InGaZnO4 in the amorphous phase, O atom (neighbours Zn at 1.98 Å (which has 4 O), In at 2.08 Å (5 O), In at 2.13 Å (4 O), Ga at 2.32 Å (4 O); 2.23 Å from the defect) at an O vacancy (charge 0; the missing O was bonded to 1 In, 2 Ga and 1 Zn; nearest metals Ga at 1.5 Å, Ga at 1.7 Å, Zn at 2.2 Å, In at 2.4 Å and Ga at 3.5 Å) / r²SCAN with half a core hole (remark: such values missed their lab check; a learned potential made the glass) / shift of the onset of the O K-edge absorption (relative to the same atom without the defect): -0.14 eV / shift of the centroid of the O K-edge absorption (relative to the same atom without the defect): -0.16 eV